Calculated properties

formula  space group  system  functional  remark  result
Sn₄Pt₂Rh  R3̄m, no. 166  (101̄1) surface, 10.9-Å-thick slab  r²SCAN+SOC  doubtful: it includes the strain energy of another functional's geometry  surface energy γ 0.90 J m⁻²
Bi₂SrBa₃S  Immm, no. 71  -  SOGGA  doubtful: the cell and its end members may not have kept one structure  excess enthalpy over a mechanical mixture of I4/mmm Sr₄Bi₂S and I4/mmm Ba₄Bi₂S -28.76 meV/atom
TiW₂HfO₈  Imm2, no. 44  neutral vacant O site (site 1 of 4), 36 atoms per supercell  TM  -  DOS within ~0.4 eV of EF 0.382 states/eV per atom
inverse perovskite Ba₃GeO  Pnma, no. 62  (001) surface, 3.7-Å-thick slab  HISS  -  valence band maximum below the vacuum level 2.22 eV
AgAuMn  I4mm, no. 107  -  HSE06  -  calculated band gap Eg 0.00 eV
LaNi2Zn5  -  (010) film, about 7 Å thick (on the ordered crystal's own axes), with Cd for the outermost Zn  HSE06  -  calculated band gap Eg 0.00 eV
La4Au6CuAgAl8  I-42m  -  r²SCAN+SOC  -  DOS within ~0.4 eV of EF 0.484 states/eV per atom; excess enthalpy over a mechanical mixture of P4̄m2 La₂Au₃AgAl₄ and P4̄m2 La₂Au₃CuAl₄ -3.335 meV/atom
CeSrN₂  R3̄m, no. 166  neutral vacant Sr site, 28 atoms per supercell  r2SCAN  -  total magnetization of the cell 2 μB; maximum spin magnetic moment on a single atom 0.224 μB
Ga₃ZnCo₄  P4/mmm, no. 123  -  PBEsol  -  lowest Γ-point phonon frequency excluding acoustic modes (imaginary reported as negative) 103.2 cm⁻¹
MnReAu2Ga4  C2/m  -  PBEsol  -  magnetic moment per atom 0.41 μ_B/atom
IrRh2In4  R-3m  -  optB88-vdW  -  DOS within ~0.2 eV of EF 0.514 states/eV per atom
LiPrGe  P-62m  -  LDA  -  magnetic moment per atom 0.67 μ_B/atom
inverse trirutile Cr2WO6  P42/mnm  (100) surface, 4.6 Å film  PBEsol+DMFT  not the ground state  largest lasting magnetic moment of any d shell in the paramagnetic regime 2.868 μB; maximum equal-time d-shell moment 3.019 μB
ReSc₆O₁₂  R3̄, no. 148  neutral vacant O site (4-fold site), relative to the pure elements, supercell of 38 atoms  r2SCAN  -  ΔEf 4.19 eV
1T-NbSe2  P-3m1  Zr substituting for Nb, 11.1% Zr  GFN1-xTB (tight binding)  doubtful: it relaxed to a cell whose proportions differ from the given one's by over 8%  DOS within ~0.4 eV of EF 1.010 states/eV per atom
H₈CdCuO₄Cl₄  P1̄, no. 2  S on the Cl site (2-fold site), 1 of 12 replaced  r2SCAN  -  total magnetization of the cell 4 μB; maximum spin magnetic moment on a single atom 0.729 μB
GaAg₂Mg₆  P3̄m1, no. 164  -  PBEsol  doubtful  DOS within ~0.4 eV of EF 0.288 states/eV per atom
NbPd2Al3  P4/mmm  -  r2SCAN  -  a-axis lattice constant 2.961 angstrom; length of lattice vector c 10.27 angstrom; ρ_calc 7.129 g/cc; average nearest-neighbor distance 2.660 angstrom; minimum nearest-neighbour distance 2.613 angstrom
L12 Pt₃Cr  Pm3̄m, no. 221  Re on the Cr site, 1 of 8 replaced  OFR2  doubtful: it includes the strain energy of another functional's geometry  energy of substitution 0.90 eV
AgZnSr₈  Cmmm, no. 65  -  WC  -  mean atomic volume 38.9 Å^3/atom
InZn₁₂  I4/mmm, no. 139  Ga on the Zn site (site 3 of 3), 8.33% Ga substitution  PBEsol  -  DOS within ~0.4 eV of EF 0.309 states/eV per atom
ZnCaBaP₂  Cmc2₁, no. 36  -  HSE12s+SOC  -  calculated band gap Eg 1.21 eV
Pt₃RhRu₄  P4mm, no. 99  (110) surface, 5.7-Å-thick slab  PBEsol  -  DOS within ~0.2 eV of EF 1.288 states/eV per atom
In₂La₃  Immm, no. 71  (010) surface, 7.4-Å-thick slab  PBEsol  -  DOS within ~0.2 eV of EF 1.258 states/eV per atom